## Ruddlesden–Popper NaLaTiO$_4$
N12 results
volume: 13 Å³ per atom

## NbRhCo$_4$ (space group F-43m)
r2SCAN+rVV10 results
volume: 12 Å³ per atom

## Ge3SSeTe (space group Cm)
PBE0-1/3 results
remark: doubtful: it relaxed to a cell whose proportions differ from the given one's by over 8%
volume: 24 Å³ per atom

## ZnHgTe$_2$ (space group P3m1)
B1WC results
volume: 31 Å³ per atom